{"formula": "tetragonal MgHg2Cd2Te5", "sg": "I-4m2, #119", "xc": "HSE06", "calculated direct gap Eg^dir [eV]": 1.05, "calculated band gap including spin-orbit coupling [eV]": 0.76}
{"formula": "orthorhombic Sr2LaTa3O11", "sg": "Immm, #71", "xc": "HSE06", "calculated direct gap Eg^dir [eV]": 4.72, "calculated band gap including spin-orbit coupling [eV]": 4.55, "calculated density [g/cc]": 7.04, "energy relative to competing phases [meV/atom]": 19}
{"formula": "monoclinic Ag8In7ZrTe8Se8(110) slab", "sg": "C2, #5", "xc": "r²SCAN+rVV10", "surface energy [J m-2]": 0.38}
{"formula": "tetragonal NiZn15Sn16Sb32", "sg": "P-4, #81", "case": "nonmagnetic calculation", "xc": "HSEsol", "formation enthalpy [eV atom⁻¹]": -0.08}
{"formula": "orthorhombic HoPdAs", "sg": "Pnma, #62", "xc": "r2SCAN", "calculated density [g/cc]": 10.15, "energy relative to competing phases [meV/atom]": 0, "DOS(EF) [per eV per atom]": 0.01}
{"formula": "monoclinic CaMn2Bi2", "sg": "P2_1/m, #11", "xc": "r²SCAN+rVV10", "electron effective mass for density of states calculations [mₑ]": 1.68, "hole density-of-states effective mass [mₑ]": 1.57, "minimum CB to CB+1 separation ΔE_min around the CBM [eV]": 0.05, "electron effective mass in the lightest direction [mₑ]": 0.46, "heaviest principal electron mass [mₑ]": 3.15, "energy of the lowest opposite-spin conduction state above the conduction band minimum [eV]": 0.00}
{"formula": "monoclinic Ti3Ta2C4(201) slab", "sg": "C2/m, #12", "xc": "r2SCAN", "surface energy [J m-2]": 2.66}
{"formula": "Mn2Fe3Al4", "sg": "P-3m1", "xc": "r2SCAN", "formation enthalpy [eV atom⁻¹]": -0.23}
{"formula": "TiCu3Al", "sg": "P21/m", "xc": "r2SCAN", "maximum local magnetic moment [μ_B]": 0.73, "magnetization [T]": 0.17, "absolute value of the spin polarization at EF [%]": 10, "FM stabilisation energy against the most favourable competing order [meV per magnetic atom]": 6}
{"formula": "Zr16CrAs15", "sg": "Im-3m", "xc": "r2SCAN", "net magnetization [Bohr magnetons per atom]": 0.00}
{"formula": "GdV2O4", "sg": "I41/amd", "xc": "r²SCAN+rVV10", "shear modulus [GPa]": 77, "Young modulus [GPa]": 204}
{"formula": "spinel ZnCr2O4", "xc": "HSE06", "calculated Eg [eV]": 4.61}
{"formula": "trigonal FeAlTeO6", "sg": "P-31c, #163", "xc": "HSE06", "mean atomic volume [Å³ per atom]": 10.2}
{"formula": "Ag2Ta4O11", "sg": "R-3c", "xc": "r2SCAN", "net magnetization [Bohr magnetons per atom]": 0.00}
{"formula": "monoclinic Ca16Ge16PN31", "sg": "C2, #5", "xc": "r²SCANh", "calculated band gap including spin-orbit coupling [eV]": 3.93, "calculated density [g/cc]": 4.40, "energy relative to competing phases [meV/atom]": 55}
{"formula": "triclinic In17GaAl6O36", "sg": "P1, #1", "xc": "r2SCAN", "net magnetization [Bohr magnetons per atom]": 0.00}